[r2SCAN on r2SCAN+rVV10 geometries] hydroxylated wurtzite ZnO(0001), with 5.6 bridging OH per nm², surface O atom (bonded to 2 H and Zn; donating 2 H bonds to O; 0.6 Å above the adsorbate-free surface's top heavy atom) beside intact adsorbed hexafluoroacetylacetone (enol), coverage 0.92 per nm² (remark: the slab has an unscreened polarization field; a bond of the surface opens): Bader charge on O in the ground state = -1.35 e, Bader atomic charge q(O) in the core-hole final state, hole charge counted = -0.87 e
[ωB97M-V/C-PCM//B3LYP-D4] oxidation of the Si–Ge bond in SiGe (modeled by the cluster Si(GeH3)3-GeH3) by H2O2 combined with HCl in aqueous solution, 3 further explicit waters, etchant at 1 mol/L, its parts already together, one-step oxidation (remark: this method missed its lab check; probably too high, as this functional overestimates saddles with a long O-O bond; ωB97M-V's barriers for Ge and SiGe are far above those from measured etch rates): largest free energy barrier at 25 °C measured from the reactants or any preceding minimum = 156.7 kJ mol⁻¹, log10 of the per-bond transition state theory rate in s⁻¹ at 25 °C with 1 M preformed etchant complex = -14.7
[r2SCAN meta-GGA] a-In–Ga–Zn–O with cation ratio In:Ga:Zn = 1:1:2, O atom (bonded to 1 In and 2 Zn; 2.78 Å from the defect) at an O vacancy holding one H (charge -1; as H on metal; the missing O was bonded to 2 Ga and 1 Zn; nearest metals Ga at 1.5 Å, Ga at 1.7 Å, Zn at 2.1 Å, Zn at 3.2 Å and Zn at 3.4 Å) (remark: not checked against measurements; a learned potential made the glass; metals trap two of the electrons, and in HSE06 such forms are almost never as stable as charge +1; without the cell's charged background, about 0.2 eV higher per unit of positive charge; with the core hole its sign may differ): initial-state O 1s core-level shift (CLS) from the mean O binding energy in the defect-free film = -0.65 eV, initial-state chemical shift of the O 1s XPS binding energy from the same atom's defect-free value = 0.01 eV
[HSE06 on r2SCAN geometries] amorphous Ga-Zn oxide (Ga:Zn = 2:1), O atom (bonded to 2 Ga and 1 Zn; 2.20 Å from the defect) at interstitial H (charge -1; as a hydroxyl; nearest metals Ga at 2.4 Å, Zn at 2.7 Å, Ga at 2.7 Å, Ga at 3.0 Å and Zn at 3.1 Å) (remark: such values missed their lab check; a learned potential made the glass; metals trap two of the electrons): ¹⁷O C_Q = 5.23 MHz
[r2SCAN+rVV10] hydroxylated bixbyite In2O3(111), with 3.4 bridging OH per nm², reaction O-H* + SiCl4 → O-SiCl3* + HCl (first ligand exchange), 1.78 nm² cell (remark: the saddle covers only a later part of the step; so low a frequency is only rough): saddle-point imaginary-mode frequency (lower bound) = 85 cm^-1
[HISS] C interstitial near the polar-face interfaces of SiO2 on 4H-SiC, model 3, 1.9 Å into the 4H-SiC from interface 1, the Si face, (0001), of 4H-SiC against SiO2, bonded to 1 C + 2 Si at charge +2, bonded to 4 Si at charge -2, Fermi level at the VBM of 4H-SiC, against graphite (remark: one site in one model; its depth differs with its charge; not checked against measurements): defect formation energy in charge state +2 = 3.58 eV, defect formation energy in charge state +1 = 4.35 eV
[r2SCAN+rVV10] La/Na-substituted SrHfO3 in the perovskite structure (1 Sr-site La and 1 Sr-site Na per 8 f.u.), lowest arrangement found, stress-free, space group Pm, pseudocubic axes a ≤ b ≤ c (remark: this method missed its lab check; its force constants are noisier than usual): soft TO mode frequency for E ∥ a = 134 cm^-1, soft TO mode frequency for E ∥ b = 205 cm^-1, soft-mode frequency (E ∥ c) = 205 cm^-1, soft-mode fraction of the ionic dielectric constant along a = 0.13, proportion of the ionic dielectric response along b arising from the soft phonon = 0.12, fraction of the c-axis ionic permittivity due to the soft mode = 0.10
[r2SCAN+rVV10] Si(100)-(2×1), with one H on each dimer atom, band of the umbrella of CH3 bonded to Si (3 modes per cell) at the reacting site after the step Si-H* + SiMe3(NMe2) → Si-SiMe3* + HNMe2, 1.2 nm² cell (remark: not checked against measurements; the product may have lower forms): infrared intensity I_⊥ (per cell, field perpendicular to the surface plane) = 7.3 km/mol
[DD-PBE0 on HSE06 geometries] 4H-silicon carbide, vanadium-on-Si substitution next to a C vacancy, 4H polytype, charge +2, spin 1/2, on the hexagonal site of C and the quasi-cubic site of Si, about Cs symmetry, nucleus: V with 3 C at 1.93 to 2.06 Å, part of the defect and with the most spin: atomic spin population (Voronoi partitioning) = 0.989 electrons
[rev-vdW-DF2//r2SCAN+rVV10] (01-12) InF3 surface, ligand transfer F* + SiCl3(CH3) → Cl* + SiFCl2(CH3), which hands Cl to a top In atom (originally bonded to 6 F), 1.17 nm² cell (remark: r2SCAN+rVV10 missed its lab check on barriers): activation barrier relative to the adsorbed state = 0.31 eV, E_TS − E_separated reactants = -0.10 eV, energy barrier of the back reaction from the adsorbed products = 0.90 eV
[r2SCAN meta-GGA] layered hexagonal phase of AlN containing magnesium at 8.33% and titanium at 8.33% of the cation sites, constrained to stay flat, clamped to the wurtzite phase's (0001) plane at -2% biaxial strain, one quasi-random Al40Mg4Ti4N48 cell (remark: not checked against measurements): film energy relative to the wurtzite-type film = 481.2 meV per formula unit
[r2SCAN meta-GGA] gallium zinc oxide (amorphous, 1 Ga per 2 Zn), O atom (bonded to 2 Ga and 2 Zn; 2.85 Å from the defect) at an O vacancy holding two H (charge +2; as one H on metal and a hydroxyl; the missing O was bonded to 2 Ga and 1 Zn; nearest metals Ga at 1.9 Å, Ga at 1.9 Å, Ga at 2.9 Å, Zn at 3.0 Å and Zn at 3.3 Å) (remark: not checked against measurements; a learned potential made the glass; without the cell's charged background, about 0.2 eV higher per unit of positive charge; with the core hole its sign may differ): initial-state O 1s core-level shift (CLS) from the mean O binding energy in the defect-free film = 0.59 eV, initial-state chemical shift of the O 1s XPS binding energy from the same atom's defect-free value = 0.52 eV